First-principles data

According to r2SCAN meta-GGA, Ti6ON5 (#12) has a field gradient Vzz (O) of 0.31 ×10²¹ V/m², a field gradient's asymmetry (O) of 0.87, a quadrupole coupling size (O) of 0.192 MHz and a highest NQR line (O) of 0.052 MHz.
According to r2SCAN meta-GGA, V4W2Al3C3 (vanadium tungsten aluminum carbide) (#15) has a field gradient Vzz (W) of 8.92 ×10²¹ V/m² and a field gradient's asymmetry (W) of 0.00.
At the r2SCAN meta-GGA level, CaRh2Al10 (Cmcm) shows a field gradient Vzz (Ca) of -0.48 ×10²¹ V/m², a field gradient's asymmetry (Ca) of 0.80, a quadrupole coupling size (Ca) of 0.474 MHz, a highest NQR line (Ca) of 0.095 MHz, a field gradient Vzz (Rh) of 1.92 ×10²¹ V/m² and a field gradient's asymmetry (Rh) of 0.94.
At the r2SCAN meta-GGA level, RbCuH2F8 (#12) shows a field gradient Vzz (Rb) of 3.63 ×10²¹ V/m², a field gradient's asymmetry (Rb) of 0.90, a quadrupole coupling size (Rb) of 11.7 MHz, a highest NQR line (Rb) of 6.60 MHz, a field gradient Vzz (Cu) of 1.07 ×10²¹ V/m² and a field gradient's asymmetry (Cu) of 0.62.
According to r²SCAN+rVV10, FrLaZnTe3 (Cmcm) has a field gradient Vzz (Fr) of 6.80 ×10²¹ V/m², a field gradient's asymmetry (Fr) of 0.72, a field gradient Vzz (La) of 3.30 ×10²¹ V/m², a field gradient's asymmetry (La) of 0.10, a quadrupole coupling size (La) of 16.4 MHz and a highest NQR line (La) of 3.52 MHz.
According to r2SCAN meta-GGA, YPd4CuZn2 (R-3m) has a field gradient Vzz (Zn) of 3.89 ×10²¹ V/m², a field gradient's asymmetry (Zn) of 0.00, a quadrupole coupling size (Zn) of 11.5 MHz and a highest NQR line (Zn) of 3.45 MHz.
At the r2SCAN meta-GGA level, Pd6Cu5Sb (palladium copper antimonide) (#65) shows a field gradient Vzz (Sb) of -7.05 ×10²¹ V/m², a field gradient's asymmetry (Sb) of 0.11, a quadrupole coupling size (Sb) of 92.5 MHz and a highest NQR line (Sb) of 27.7 MHz.
At the r²SCAN+rVV10 level, NaH6TeO6F (R3) shows a field gradient Vzz (Na) of 0.20 ×10²¹ V/m², a field gradient's asymmetry (Na) of 0.00, a quadrupole coupling size (Na) of 0.507 MHz, a highest NQR line (Na) of 0.254 MHz, a field gradient Vzz (Te) of -2.66 ×10²¹ V/m² and a field gradient's asymmetry (Te) of 0.00.